Computed values

Formula	Space group	Case	Method	Result
Co3Pt5GeSi7	Pm	Al on the Si site (site 5 of 7), 7.14% Al	TPSS	density of states within about 0.4 eV of the Fermi energy 0.243 states/eV per atom
MgZn3O4	Amm2	-	MACE-MPA-0 (machine-learned potential)	ΔHf -1.8 eV/atom